First-principles data

When the (010) surface of Bi2Sb2Se3Te3 (space group Cm) (8.4 Å film) is calculated with DFT-PBE, the E_surf is 0.2 J/m2.

When the (100) surface of RbNiFeAs2 (space group I-4m2) (5.7 Å film) is calculated with DFT (LDA) (remark: doubtful: it includes the strain energy of another functional's geometry), the E_surf is 1.1 J/m2.

When the (010) face of Ge₂N₂O (space group Cc) (10.8 Å film) is calculated with DFT-PBEsol, the E_surf is 1.5 J/m2.

We ran MACE-MPA-0+D3(BJ) (machine-learned potential) on the (110) face of Li₄CaN₂ (space group I4₁/amd) (6.6 Å film) and found that its E_surf is 2.0 J/m2.